Computed values

Calculations on rhombohedral F6 Ni1 Ti1 (#148) with r2SCAN yield a formation energy of -3.17 eV per atom. Calculations on Ho3Cu4Ge4 (Immm) with r2SCAN yield a formation energy of -0.70 eV per atom. With r2SCAN, we obtain for CuGa5Se8 (P-42m) a formation energy of -0.67 eV per atom. With r2SCAN, we obtain for cubic Al16 Hf6 Os7 (#225) a formation energy of -0.60 eV per atom.